Calculations on Al2Ga3N6Y [No. 21] with PET-OMAD-S (machine-learned potential) yield a K_0 of 169 GPa.